Computed values

A neutral As vacancy (next to 2 Ni, 2 Pd and 3 Zr) in Zr3PdNi3As4 (Pm) (33-atom cell, from the pure elements) was studied in HSE06 (remark: doubtful: it includes the strain energy of another functional's geometry), where its E_form equals 3.42 eV.
Within PBEsol, the point defect Tl_{K}× in TlKS (P2₁/m, no. 11) (36 atoms per supercell, pure elements as reference) is found to have an E_form of 1.35 eV.
Within HSE06, the (110) surface of MgIr4 (I4/m) (4.3 Å film) is found to have an electronic DOS in a window of about ±0.2 eV centered on the Fermi energy of 0.550 states/eV per atom.
a SnNi₂Hf₂(100) slab (P4₂/mnm, no. 136) (thickness t = 3.5 Å) was studied in r2SCAN, where its surface energy equals 2.06 J m⁻².
The point defect V_{As}× (next to 2 Ga and 2 In) in Ga₅In₃P₅As₃ (Pmm2, no. 25) (32 atoms per supercell, pure elements as reference) was studied in MACE-MPA-0 (machine-learned potential), where its E_form equals 1.88 eV.
Ir₃Cr (Pm3̄m, no. 221) was studied in r2SCAN, where its electronic DOS in a window of about ±0.4 eV centered on the Fermi energy equals 0.700 states/eV per atom, its spin polarization around the Fermi energy equals 32.63 % and its largest atomic spin magnetic moment equals 2.432 μ_B.
a Ga₃In(100) slab (I4/mmm, no. 139) (thickness t = 10.2 Å) was studied in HISS, where its calculated VBM–CBM gap equals 0.00 eV.
Within optB88-vdW, AlZn₄Cu₃Y₂ (P4̄m2, no. 115) is found to have an electronic DOS in a window of about ±0.4 eV centered on the Fermi energy of 0.551 states/eV per atom.
a perovskite NbCaO₃(100) slab (thickness t = 5.6 Å) was studied in PBEsol, where its calculated VBM–CBM gap equals 0.00 eV.
The point defect Li_{Zn} in Zn₃PbS₄ (P4̄3m, no. 215) (substituted fraction x = 1/12) was studied in r2SCAN, where its lattice parameter a equals 5.684 Å, its ⟨d⟩ from the doped site to its 4 NNs equals 2.500 Å and its relative change in volume per atom equals -0.446 %.
The (10-11) surface of Cu3Ge (P63/mmc) (12.2 Å film) was studied in r²SCAN+rVV10, where its electronic DOS in a window of about ±0.2 eV centered on the Fermi energy equals 0.295 states/eV per atom.
Within PET-OMAD-S (machine-learned potential), InNbTa (I4mm, no. 107) is found to have a lowest q = 0 optical phonon frequency ν_opt (minus sign if imaginary) of 138.7 cm-1.
Al₂Zn₂Ca (I4/mmm, no. 139) was studied in PBEsol, where its electronic DOS in a window of about ±0.4 eV centered on the Fermi energy equals 0.350 states/eV per atom.
Within HSE12+SOC, the (010) surface of PtSi2 (Pnnm) (12.0 Å film) is found to have a work function φ of 4.78 eV.
Within r2SCAN, the point defect V_{Pt}× (next to 10 Ag and 2 Pt) in Ag₃Pt₂ (P2/m, no. 10) (40-site supercell) is found to have an electronic DOS in a window of about ±0.4 eV centered on the Fermi energy of 0.439 states/eV per atom.
cesium silver bismuth chloride (I4/m, no. 87) was studied in PBEsol, where its lattice parameter a equals 7.533 Å, its c-axis length equals 10.71 Å, its ρ equals 4.345 g/cc, its mean nearest-neighbour (NN) spacing equals 2.851 Å and its minimum distance between any two atoms equals 2.644 Å.